1. a-In-Zn-O (cation ratio In:Zn = 1:1), O atom (bonded to 1 In and 2 Zn at 1.93 to 2.04 Å), undefected host, quenched structure no. 4: HSE06 on r2SCAN geometries (remark: such values missed their lab check; a learned potential made the glass) ¹⁷O QCC (C_Q) 4.19 MHz